With MACE-MPA-0 (machine-learned potential), we obtain for CaYPt2Ga [Imm2, #44] a V/N of 21.2 Å³ per atom.